DFT results

An O atom (bonded to 2 In and 1 Ga; 2.70 Å from the defect) at interstitial H (charge +1; as a hydroxyl; nearest metals In at 2.6 Å, Ga at 2.7 Å, Zn at 2.7 Å, Zn at 2.8 Å and Ga at 3.0 Å) in am-InGaZnO4 was studied in r2SCAN (remark: not checked against measurements; a learned potential made the glass; without the cell's charged background, about 0.2 eV higher per unit of positive charge; with the core hole its sign may differ), where its initial-state O 1s binding-energy shift (relative to its element's mean in the defect-free film) equals -0.21 eV and its initial-state O 1s binding-energy shift (relative to the same atom without the defect) equals 0.18 eV.